Computed values

- amorphous InGaZnO4 (a-InGaZnO4), O atom (neighbours Ga at 1.85 Å (which has 4 O), Zn at 2.11 Å (4 O), Zn at 2.14 Å (4 O), In at 2.17 Å (6 O)), quenched, defect-free, sample ID 2: r2SCAN meta-GGA (remark: not checked against measurements; a learned potential made the glass) initial-state chemical shift of the O 1s binding energy from its mean in the defect-free film 0.54 eV
- amorphous In-Zn mixed oxide with a molar In-to-Zn ratio of 2:1, O atom (bonded to 2 In and 1 Zn; 3.46 Å from the defect) at interstitial H (charge -1; as a hydroxyl; nearest metals In at 2.3 Å, Zn at 2.3 Å, In at 2.4 Å, In at 2.5 Å and In at 2.9 Å): r2SCAN meta-GGA (remark: not checked against measurements; a learned potential made the glass; it may ionize in a larger cell; metals trap two of the electrons, and in HSE06 such forms are almost never as stable as charge +1; includes a lasting rearrangement of the glass; without the cell's charged background, about 0.2 eV higher per unit of positive charge; with the core hole its sign may differ) initial-state chemical shift of the O 1s binding energy from its mean in the defect-free film -1.13 eV, initial-state O 1s core-level binding energy shift relative to the same atom in the defect-free structure -0.43 eV
- amorphous multicomponent oxide with In, Ga and Zn cations in a mole ratio of 4:2:3, O atom (neighbours Ga at 1.89 Å (which has 4 O), Ga at 2.11 Å (5 O), In at 2.16 Å (5 O), Zn at 2.17 Å (4 O); 1.68 Å from the defect) at an O vacancy (charge +2; the missing O was bonded to 1 In, 1 Ga and 1 Zn; nearest metals Zn at 2.0 Å, Ga at 2.5 Å, In at 2.5 Å, Zn at 3.2 Å and Ga at 3.6 Å): r2SCAN meta-GGA (remark: not checked against measurements; a learned potential made the glass; without the cell's charged background, about 0.2 eV higher per unit of positive charge; with the core hole its sign may differ) initial-state chemical shift of the O 1s binding energy from its mean in the defect-free film 1.33 eV, initial-state O 1s core-level binding energy shift relative to the same atom in the defect-free structure 0.96 eV
- amorphous In2O3 (a-In2O3), O atom (bonded to 4 In; to 3 In without the defect; 3.51 Å from the defect) at interstitial H (charge -1; as a hydroxyl; nearest metals In at 2.7 Å, In at 2.9 Å, In at 2.9 Å, In at 3.0 Å and In at 3.2 Å): r2SCAN meta-GGA (remark: not checked against measurements; a learned potential made the glass; the structure isn't a minimum in HSE06; it may ionize in a larger cell; metals trap two of the electrons, and in HSE06 such forms are almost never as stable as charge +1; includes a lasting rearrangement of the glass; without the cell's charged background, about 0.2 eV higher per unit of positive charge; with the core hole its sign may differ) initial-state chemical shift of the O 1s binding energy from its mean in the defect-free film 0.11 eV, initial-state O 1s core-level binding energy shift relative to the same atom in the defect-free structure 0.11 eV
- amorphous multicomponent oxide with In, Ga and Zn cations in a mole ratio of 3:1:1, O atom (neighbours Ga at 1.86 Å (which has 4 O), Ga at 2.06 Å (4 O), In at 2.18 Å (6 O), In at 2.33 Å (6 O); 2.35 Å from the defect) at an O vacancy (charge 0; the missing O was bonded to 1 In and 2 Ga; nearest metals Ga at 1.6 Å, In at 1.7 Å, Ga at 2.4 Å, Zn at 2.6 Å and In at 3.4 Å): r2SCAN meta-GGA (remark: not checked against measurements; a learned potential made the glass; with the core hole its sign may differ) initial-state chemical shift of the O 1s binding energy from its mean in the defect-free film 0.57 eV, initial-state O 1s core-level binding energy shift relative to the same atom in the defect-free structure 0.37 eV
- amorphous multicomponent oxide with In, Ga and Zn cations in a mole ratio of 2:3:1, O atom (bonded to 4 In; 2.33 Å from the defect) at an O vacancy holding two H (charge 0; as two H on metals; the missing O was bonded to 2 In, 1 Ga and 1 Zn; nearest metals In at 1.8 Å, Ga at 2.1 Å, Zn at 2.4 Å, In at 2.4 Å and In at 3.4 Å): r2SCAN meta-GGA (remark: not checked against measurements; a learned potential made the glass; with the core hole its sign may differ) initial-state chemical shift of the O 1s binding energy from its mean in the defect-free film -0.40 eV, initial-state O 1s core-level binding energy shift relative to the same atom in the defect-free structure 0.02 eV
- amorphous In-Ga-Zn oxide (In:Ga:Zn = 1:1:2), O atom (bonded to 1 Ga and 3 Zn; 3.28 Å from the defect) at interstitial H (charge -1; as H on metal; nearest metals Zn at 1.5 Å, In at 2.0 Å, In at 3.3 Å, Zn at 3.6 Å and In at 3.7 Å): r2SCAN meta-GGA (remark: not checked against measurements; a learned potential made the glass; usually not the lowest form at this charge; includes a lasting rearrangement of the glass; without the cell's charged background, about 0.2 eV higher per unit of positive charge; with the core hole its sign may differ) initial-state chemical shift of the O 1s binding energy from its mean in the defect-free film 0.01 eV, initial-state O 1s core-level binding energy shift relative to the same atom in the defect-free structure 0.18 eV
- amorphous multicomponent oxide with In, Ga and Zn cations in a mole ratio of 1:2:1, O atom (bonded to 1 In, 1 Ga and 1 Zn; 3.64 Å from the defect) at an O vacancy holding one H (charge -1; as H on metal; the missing O was bonded to 1 In and 2 Ga; nearest metals In at 1.6 Å, Ga at 1.7 Å, Ga at 2.0 Å, Zn at 3.4 Å and In at 3.8 Å): r2SCAN meta-GGA (remark: not checked against measurements; a learned potential made the glass; metals trap two of the electrons, and in HSE06 such forms are almost never as stable as charge +1; without the cell's charged background, about 0.2 eV higher per unit of positive charge; with the core hole its sign may differ) initial-state chemical shift of the O 1s binding energy from its mean in the defect-free film -0.66 eV, initial-state O 1s core-level binding energy shift relative to the same atom in the defect-free structure -0.15 eV
- amorphous In-Ga-Zn oxide (In:Ga:Zn = 4:1:1), O atom (bonded to 3 In and 1 Zn; to 3 In without the defect; 2.84 Å from the defect) at an O vacancy holding one H (charge -1; as H on metal; the missing O was bonded to 3 In and 1 Ga; nearest metals In at 1.6 Å, In at 1.7 Å, In at 2.5 Å, In at 3.3 Å and In at 3.4 Å): r2SCAN meta-GGA (remark: not checked against measurements; a learned potential made the glass; it may ionize in a larger cell; metals trap two of the electrons, and in HSE06 such forms are almost never as stable as charge +1; without the cell's charged background, about 0.2 eV higher per unit of positive charge; with the core hole its sign may differ) initial-state chemical shift of the O 1s binding energy from its mean in the defect-free film -0.31 eV, initial-state O 1s core-level binding energy shift relative to the same atom in the defect-free structure 0.38 eV
- amorphous In-Zn mixed oxide with a molar In-to-Zn ratio of 5:1, O atom (neighbours In at 2.17 Å (which has 6 O), In at 2.19 Å (5 O), In at 2.25 Å (5 O), In at 2.41 Å (6 O); 1.79 Å from the defect) at an O vacancy (charge +2; the missing O was bonded to 4 In; nearest metals In at 2.1 Å, In at 2.2 Å, In at 2.3 Å, In at 2.3 Å and In at 3.4 Å): r2SCAN meta-GGA (remark: not checked against measurements; a learned potential made the glass; includes a lasting rearrangement of the glass; without the cell's charged background, about 0.2 eV higher per unit of positive charge; with the core hole its sign may differ) initial-state chemical shift of the O 1s binding energy from its mean in the defect-free film 0.64 eV, initial-state O 1s core-level binding energy shift relative to the same atom in the defect-free structure 0.95 eV
- amorphous multicomponent oxide with In, Ga and Zn cations in a mole ratio of 2:2:1, O atom (of a hydroxyl; neighbours Ga at 1.88 Å (which has 4 O), Ga at 1.96 Å (4 O); H at 0.991 Å; 0.99 Å from the defect) at interstitial H (charge +1; as a hydroxyl; nearest metals Ga at 2.4 Å, Ga at 2.4 Å, In at 2.9 Å, In at 3.1 Å and Ga at 3.1 Å): r2SCAN meta-GGA (remark: not checked against measurements; a learned potential made the glass; without the cell's charged background, about 0.2 eV higher per unit of positive charge; with the core hole its sign may differ) initial-state chemical shift of the O 1s binding energy from its mean in the defect-free film 0.86 eV, initial-state O 1s core-level binding energy shift relative to the same atom in the defect-free structure 1.28 eV
- amorphous Ga2O3 (a-Ga2O3), O atom (bonded to 4 Ga; 3.26 Å from the defect) at an O vacancy (charge 0; the missing O was bonded to 2 Ga; nearest metals Ga at 1.3 Å, Ga at 1.6 Å, Ga at 3.0 Å, Ga at 3.5 Å and Ga at 3.7 Å): r2SCAN meta-GGA (remark: not checked against measurements; a learned potential made the glass; includes a lasting rearrangement of the glass; with the core hole its sign may differ) initial-state chemical shift of the O 1s binding energy from its mean in the defect-free film 0.17 eV, initial-state O 1s core-level binding energy shift relative to the same atom in the defect-free structure -0.03 eV
- amorphous In-Ga-Zn oxide (In:Ga:Zn = 3:1:2), O atom (neighbours Ga at 1.82 Å (which has 4 O), Zn at 1.93 Å (4 O), Zn at 1.97 Å (4 O); 3.84 Å from the defect) at an O vacancy holding one H (charge -1; as H on metal; the missing O was bonded to 2 In and 1 Ga; nearest metals Ga at 1.8 Å, In at 2.2 Å, In at 2.4 Å, Ga at 3.4 Å and Zn at 3.5 Å): r2SCAN meta-GGA (remark: not checked against measurements; a learned potential made the glass; it may ionize in a larger cell; metals trap two of the electrons, and in HSE06 such forms are almost never as stable as charge +1; without the cell's charged background, about 0.2 eV higher per unit of positive charge; with the core hole its sign may differ) initial-state chemical shift of the O 1s binding energy from its mean in the defect-free film -0.08 eV, initial-state O 1s core-level binding energy shift relative to the same atom in the defect-free structure -1.04 eV
- amorphous In-Zn mixed oxide with a molar In-to-Zn ratio of 1:3, O atom (bonded to 2 In and 2 Zn; 3.01 Å from the defect) at an O vacancy holding two H (charge 0; as two H on metals; the missing O was bonded to 1 In and 3 Zn; nearest metals Zn at 2.1 Å, Zn at 2.1 Å, Zn at 2.3 Å, In at 2.3 Å and Zn at 3.2 Å): r2SCAN meta-GGA (remark: not checked against measurements; a learned potential made the glass; with the core hole its sign may differ) initial-state chemical shift of the O 1s binding energy from its mean in the defect-free film 0.17 eV, initial-state O 1s core-level binding energy shift relative to the same atom in the defect-free structure 0.04 eV
- amorphous Ga-Zn mixed oxide with a molar Ga-to-Zn ratio of 1:5, O atom (bonded to 1 Ga and 3 Zn; 2.91 Å from the defect) at an O vacancy holding one H (charge +1; as H on metal; the missing O was bonded to 2 Ga and 1 Zn; nearest metals Ga at 1.7 Å, Zn at 1.8 Å, Ga at 3.0 Å, Zn at 3.5 Å and Zn at 3.5 Å): r2SCAN meta-GGA (remark: not checked against measurements; a learned potential made the glass; includes a lasting rearrangement of the glass; without the cell's charged background, about 0.2 eV higher per unit of positive charge; with the core hole its sign may differ) initial-state chemical shift of the O 1s binding energy from its mean in the defect-free film 0.36 eV, initial-state O 1s core-level binding energy shift relative to the same atom in the defect-free structure -0.12 eV
- amorphous In-Zn mixed oxide with a molar In-to-Zn ratio of 1:1, O atom (bonded to 1 In and 3 Zn; 3.93 Å from the defect) at an O vacancy holding two H (charge 0; as two H on metals; the missing O was bonded to 3 In and 1 Zn; nearest metals Zn at 1.9 Å, In at 2.1 Å, In at 2.2 Å, In at 2.7 Å and Zn at 3.2 Å): r2SCAN meta-GGA (remark: not checked against measurements; a learned potential made the glass; with the core hole its sign may differ) initial-state chemical shift of the O 1s binding energy from its mean in the defect-free film -0.33 eV, initial-state O 1s core-level binding energy shift relative to the same atom in the defect-free structure 0.07 eV
- amorphous multicomponent oxide with In, Ga and Zn cations in a mole ratio of 2:1:1, O atom (bonded to 1 In, 1 Ga and 1 Zn; 3.11 Å from the defect) at interstitial H (charge -1; as H on metal; nearest metals In at 1.8 Å, In at 2.3 Å, Zn at 2.4 Å, Zn at 3.0 Å and Zn at 3.1 Å): r2SCAN meta-GGA (remark: not checked against measurements; a learned potential made the glass; usually not the lowest form at this charge; without the cell's charged background, about 0.2 eV higher per unit of positive charge; with the core hole its sign may differ) initial-state chemical shift of the O 1s binding energy from its mean in the defect-free film -0.49 eV, initial-state O 1s core-level binding energy shift relative to the same atom in the defect-free structure -0.11 eV
- amorphous In-Ga mixed oxide with a molar In-to-Ga ratio of 3:1, O atom (bonded to 2 In and 1 Ga; 3.38 Å from the defect) at interstitial H (charge -1; as a hydroxyl; nearest metals In at 2.6 Å, In at 2.6 Å, In at 2.7 Å, Ga at 2.8 Å and Ga at 2.9 Å): r2SCAN meta-GGA (remark: not checked against measurements; a learned potential made the glass; it may ionize in a larger cell; metals trap two of the electrons, and in HSE06 such forms are almost never as stable as charge +1; without the cell's charged background, about 0.2 eV higher per unit of positive charge; with the core hole its sign may differ) initial-state chemical shift of the O 1s binding energy from its mean in the defect-free film 0.17 eV, initial-state O 1s core-level binding energy shift relative to the same atom in the defect-free structure -0.17 eV